Pd2PtAs [I-4], (110) surface
functional: r2SCAN meta-GGA
r2SCAN-calculated energy of nondissociative adsorption of H2: -0.17 eV

CuAu-ordered CuInS2(112) [P-4m2]
functional: r2SCAN meta-GGA
r2SCAN-calculated energy of nondissociative adsorption of H2: -0.06 eV

Cu4 Pd12 S7(110) [I-43m]
functional: r2SCAN meta-GGA
r2SCAN-calculated energy of nondissociative adsorption of H2: -0.72 eV

Mg5 Pd4 Sb4(110) [P-43m]
functional: r2SCAN meta-GGA
r2SCAN-calculated energy of nondissociative adsorption of H2: -0.13 eV